| Compound | Symmetry | Functional | Calculated smallest valence-to-conduction band gap at the same k-point [eV] |
|---|---|---|---|
| monoclinic Fr₂Tl₂I₃Br | Pm, No. 6 | LC-ωPBE | 8.377 |
| orthorhombic CsRbCaFI₃ | Imm2, No. 44 | WC | 3.352 |